Computed values

Task: estimate the RPBE//rev-vdW-DF2 result for the reaction Ru(C2H5)Cp(CO)2* → Ru(C2H5)Cp(CO)* + CO* on Ru(0001) precovered with 1.9 (Cp) per nm² (surface cell area 1.59 nm²) (remark: the reactant is unbound in this method, so this means little).
Answer: activation energy from the adsorbed reactant 0.02 eV

Task: estimate the r2SCAN+rVV10//rev-vdW-DF2 result for the reaction cyclo[CH2CH2CH2CHCH]* → cyclo[CH2CH2CHCHCH]* + H* on Si-terminated hexagonal MoSi2(10-11) (remark: the same calculation in rev-vdW-DF2 missed its lab check; a much lower path may exist).
Answer: activation energy from the adsorbed reactant 1.66 eV and E_TS − E(gas-phase reactant) -0.01 eV

Q: What does rev-vdW-DF2 give for AlH2* → AlH* + H* on Rh(111) (remark: this method missed its lab check; a bond is so stretched that an adsorbate may be little more than its pieces)?
A: The activation energy from the adsorbed reactant is 0.03 eV.

Q: What does optB88-vdW//rev-vdW-DF2 give for the reaction H2O* → OH* + H* on Mo(110) precovered with 6.2 Br per nm² (1.12 nm² cell) (remark: the same calculation in rev-vdW-DF2 missed its lab check on clean surfaces' barriers)?
A: The activation energy from the adsorbed reactant is 0.64 eV, the reverse activation barrier from the separately adsorbed products is 1.78 eV and the transition-state destabilisation relative to the clean surface, both energies referenced to the gas (positive = less stable) is 0.21 eV.